DFT results

Calculations on ZrAgYS₄ in Imma with PBEsol yield a volume per atom of 23 Å³ per atom. With PBEsol, we obtain for Ga₃Ni₂Mn in P4/mmm a volume per atom of 12 Å³ per atom.